Simulation summary

According to PBEsol, a Ba2ZnTeO6(110) slab in Fm-3m has a surface energy per unit area of 0.97 J/m².
According to r2SCAN, a Ta5GaSn2(001) slab in I4/mcm has a surface energy per unit area of 1.95 J/m².
At the r2SCAN level, a ZrGa2(100) slab in Cmmm shows a surface energy per unit area of 1.25 J/m².
At the r2SCAN level, a C40 tantalum disilicide(10-13) slab in P6_422 shows a surface energy per unit area of 2.32 J/m².
At the r2SCAN level, the (111) surface of Zr3Sn4Sb2 in C2 shows a surface energy per unit area of 1.01 J/m².
At the r2SCAN level, a CeRuRh(121) slab in Imma shows a surface energy per unit area of 1.54 J/m².
According to r2SCAN, the (210) surface of NbReSi in Pnma has a surface energy per unit area of 1.94 J/m².
At the r2SCAN level, a SrMg6In2(102) slab in P4/mmm shows a surface energy per unit area of 0.72 J/m².
According to r2SCAN, a TaCo3(02-21) slab in R-3m has a surface energy per unit area of 2.67 J/m².
At the r2SCAN level, the (100) surface of Ni4CuZn3 in I4/mmm (no spin) shows a surface energy per unit area of 2.08 J/m².
According to r2SCAN, a famatinite-type Cu3AsSe4(110) slab has a surface energy per unit area of 0.31 J/m².
At the r2SCAN+rVV10 level, the (001) surface of orthorhombic CaZrO3 in Pnma shows a surface energy per unit area of 1.50 J/m².